Computed values

Ca₃InP₃ [Pnma, No. 62], In_Ca, on the 4c site with fractional coordinates (0.27, 0.25, 0.29)
functional: r²SCAN with HSE06 band edges
number of singly occupied orbitals in the +1 charge state: 0.00
number of singly occupied orbitals in the 0 charge state: 1
number of singly occupied orbitals in the -1 charge state: 0.00

Ga2TeS4 [I4/m], S vacancy
functional: r²SCAN+rVV10 with HSE06 band edges
zero-phonon line for electron capture in charge state 0: 1.72 eV
lattice relaxation energy for electron capture by the 0 charge state: 1.31 eV
average phonon energy for electron capture in charge state 0: 23 meV
lower limit on the Huang–Rhys factor for electron capture by a center of charge 0: 57.9
classical ΔEb for nonradiative electron capture at charge 0: 0.03 eV

m-HfO₂, (Liᵢ–C_O) defect complex
functional: DFT (r2SCAN)
remark: C_O–Li_i(+5) may not be converged
metastable (6+/5+) level relative to the valence band maximum: 0.28 eV
metastable (5+/4+) level relative to the valence band maximum: 1.81 eV

La₅Pb₃(101̄1) [P6₃/mcm, No. 193], terminated by La over Pb
functional: DFT (r2SCAN)
local magnetic moment of the topmost La atoms: 0.29 μ_B